DFT results

Task: estimate the vdW-DF3-opt1 result for the (110) surface of monoclinic Ni3Bi2Te2 (C2/m, monoclinic) (11.3 Å thick) (remark: doubtful: it includes the strain energy of another functional's geometry).
Answer: surface formation energy 0.75 J/m2

Q: What does HISS give for the (110) surface of tetragonal TaNbMoMn (P4mm, tetragonal) (13.2 Å thick) (remark: doubtful: it includes the strain energy of another functional's geometry)?
A: The surface formation energy is 3.24 J/m2.

Task: estimate the r2SCAN result for the (11-20) surface of rhombohedral TiNbC (R3m, rhombohedral) (4.6 Å thick).
Answer: surface formation energy 3.06 J/m2

Task: estimate the BEEF-vdW result for the (110) surface of orthorhombic Zr3NbN3 (Cmcm, orthorhombic) (12.6 Å thick) (remark: doubtful: it includes the strain energy of another functional's geometry).
Answer: surface formation energy 2.85 J/m2

Q: What does r2SCAN give for the (10-10) surface of Fr3OI (P63/mmc) (21.1 Å film)?
A: The surface formation energy is 0.09 J/m2.

Q: What does LDA give for the (100) surface of tetragonal BeZnSn2As4 (I-42m, tetragonal) (14.4 Å thick) (remark: doubtful: it includes the strain energy of another functional's geometry)?
A: The surface formation energy is 1.06 J/m2.

Task: estimate the r2SCAN result for the (11-20) surface of rhombohedral CaLaAsSe (R3m, rhombohedral) (8.6 Å thick).
Answer: surface formation energy 0.99 J/m2

Q: What does HSE06 give for the (001) surface of CaIrP (P213) (12.3 Å film) (remark: doubtful: it includes the strain energy of another functional's geometry)?
A: The surface formation energy is 1.47 J/m2.

Task: estimate the HSE06 result for the (100) surface of TlAuI6 (C2/m) (21.6 Å film).
Answer: surface formation energy 0.10 J/m2

Task: estimate the PBEsol result for the (110) surface of triclinic K2MnHgCl6 (P-1, triclinic) (7.2 Å thick) (remark: not the ground state).
Answer: surface formation energy 0.09 J/m2

Experimentally, Pt (Fm-3m) has a mean surface energy of 2.28 J/m² (polycrystal).
Q: What does EAM (force field) give for the (110) surface of Pt (9.7 Å thick)?
A: The surface formation energy is 1.83 J/m2.

Q: What does WC give for the (110) surface of cubic Pd2AuZn (Fm-3m, cubic) (4.4 Å thick) (remark: doubtful: it includes the strain energy of another functional's geometry)?
A: The surface formation energy is 1.55 J/m2.

Q: What does PBEsol give for the (11-20) surface of Tl3AsSe3 (R3m) (4.9 Å film)?
A: The surface formation energy is 0.24 J/m2.

Task: estimate the r2SCAN result for the (100) surface of tetragonal ScMnSi (P4/nmm, tetragonal) (5.6 Å thick) (remark: doubtful: it includes the strain energy of another functional's geometry).
Answer: surface formation energy 1.96 J/m2

Q: What does PBEsol give for the (100) surface of Ba5Sr4 (I4/mmm) (7.2 Å film)?
A: The surface formation energy is 0.39 J/m2.

Q: What does HSE06 give for the (100) surface of tetragonal FeNi5Ga2 (I4/mmm, tetragonal) (7.3 Å thick) (remark: doubtful: it includes the strain energy of another functional's geometry)?
A: The surface formation energy is 1.62 J/m2.

Q: What does HSE06 give for the (11-20) surface of rhombohedral TlAsTe2 (R3m, rhombohedral) (6.2 Å thick)?
A: The surface formation energy is 0.18 J/m2.

Task: estimate the HSE06 result for the (010) surface of monoclinic Mn2TiS4 (Cm, monoclinic) (4.8 Å thick) (remark: doubtful: it includes the strain energy of another functional's geometry).
Answer: surface formation energy 0.59 J/m2

Task: estimate the r2SCAN result for the (100) surface of HfZrZn4 (Immm) (6.4 Å film).
Answer: surface formation energy 1.84 J/m2

Task: estimate the PBEsol result for the (100) surface of orthorhombic AgAlS2 (Pna21, orthorhombic) (13.2 Å thick).
Answer: surface formation energy 0.50 J/m2

Task: estimate the SevenNet-0 (machine-learned potential) result for the (100) surface of SrHfIr2Al (I-4m2) (12.7 Å film).
Answer: surface formation energy 1.15 J/m2

Task: estimate the optB88-vdW result for the (010) surface of monoclinic TaMoN (Cm, monoclinic) (7.3 Å thick) (remark: doubtful: it includes the strain energy of another functional's geometry).
Answer: surface formation energy 2.89 J/m2

Task: estimate the PBEsol result for the (010) surface of monoclinic YNbO4 (P2/c, monoclinic) (5.4 Å thick).
Answer: surface formation energy 1.42 J/m2

Task: estimate the SevenNet-0 (machine-learned potential) result for the (110) surface of cubic TiRuCoAl (F-43m, cubic) (10.4 Å thick).
Answer: surface formation energy 1.89 J/m2

Task: estimate the PBEsol result for the (010) surface of orthorhombic MnAl2 (Fddd, orthorhombic) (3.9 Å thick).
Answer: surface formation energy 2.22 J/m2

Q: What does r2SCAN give for the (110) surface of Hf2Zr2TiN5 (I4mm) (4.5 Å film)?
A: The surface formation energy is 1.59 J/m2.

Task: estimate the rev-vdW-DF2 result for the (100) surface of orthorhombic Rh3Ga (Pmmn, orthorhombic) (4.4 Å thick) (remark: doubtful: it includes the strain energy of another functional's geometry).
Answer: surface formation energy 1.83 J/m2

Q: What does PBEsol give for the (001) surface of tetragonal Fe2Al (I41/amd, tetragonal) (16.7 Å thick)?
A: The surface formation energy is 1.92 J/m2.

Task: estimate the r2SCAN result for the (110) surface of orthorhombic CsUAuSe3 (Cmcm, orthorhombic) (8.0 Å thick) (remark: doubtful: it includes the strain energy of another functional's geometry).
Answer: surface formation energy 0.43 J/m2

Task: estimate the r2SCAN result for the (11-20) surface of rhombohedral In3Te2 (R-3m, rhombohedral) (6.5 Å thick) (remark: doubtful: it includes the strain energy of another functional's geometry).
Answer: surface formation energy 0.29 J/m2

Q: What does r2SCAN+rVV10 give for the (10-10) surface of trigonal PdFeTe2 (P-3m1, trigonal) (10.3 Å thick) (remark: doubtful: it includes the strain energy of another functional's geometry)?
A: The surface formation energy is 0.64 J/m2.

Task: estimate the PET-OMat-S (machine-learned potential) result for the (100) surface of tetragonal MnFeAl (P4/nmm, tetragonal) (7.0 Å thick).
Answer: surface formation energy 2.44 J/m2